crystal & symmetry & system & theory & remark & result \\
\hline
monoclinic HfO2 & P21/c & vacancy of Hf next to interstitial H & HSE06 hybrid DFT & the host may rearrange around v_Hf(-2) & binding energy (positive if they attract) (v_Hf(-2) + H_i(+1) → v_Hf–H_i(-1)) 2.08 eV \\
4H-SiC & P63mc & Be on Si's site next to interstitial F & r2SCAN meta-GGA & the host may rearrange around Be_Si–F_i(+1); Be_Si–F_i can rearrange into a lower defect & binding energy (positive if they attract) (Be_Si(0) + F_i(+1) → Be_Si–F_i(+1)) 2.44 eV \\
gallium nitride (GaN) & - & Ca(Ga)-Fe(Ga) pair & HSE06 hybrid DFT & - & binding energy (positive if they attract) (Ca_Ga(+1) + Fe_Ga(0) → Ca_Ga–Fe_Ga(+1)) 0.44 eV; binding energy (positive if they attract) (Ca_Ga(0) + Fe_Ga(0) → Ca_Ga–Fe_Ga(0)) 0.38 eV; binding energy (positive if they attract) (Ca_Ga(-1) + Fe_Ga(0) → Ca_Ga–Fe_Ga(-1)) 0.11 eV \\
β-gallium oxide & C2/m & Ca(Ga)-Mg(Ga) pair & PBE0 & the host may rearrange around Ca_Ga–Mg_Ga(+1) & binding energy (positive if they attract) (Ca_Ga(+1) + Mg_Ga(0) → Ca_Ga–Mg_Ga(+1)) 0.40 eV \\
beta-Si3N4 & P63/m & vacancy of Si next to interstitial O & HSE06 hybrid DFT & v_Si–O_i(0) can rearrange into a lower defect; v_Si–O_i can rearrange into a lower defect; v_Si can rearrange into a lower defect & binding energy (positive if they attract) (v_Si(0) + O_i(0) → v_Si–O_i(0)) 2.57 eV \\
zircon-type ZrSiO4 & - & Al(Si)-La(Zr) pair & HSE06 hybrid DFT & the host may rearrange around Al_Si–La_Zr(+1) & binding energy (positive if they attract) (Al_Si(+1) + La_Zr(0) → Al_Si–La_Zr(+1)) 0.63 eV \\
monoclinic zirconia & P2_1/c & N(O)-Si(Zr) pair & r2SCAN meta-GGA & the host may rearrange around N_O(+3) & binding energy (positive if they attract) (N_O(+3) + Si_Zr(0) → N_O–Si_Zr(+3)) 2.47 eV \\
HZO (HfZrO4) & Pc & La(Zr)-Ta(Hf) pair, an ordered alloy & HSE06 hybrid DFT & - & binding energy (positive if they attract) (Fermi level at mid-gap) 0.32 eV; binding energy (positive if they attract) (between neutral defects) 4.23 eV \\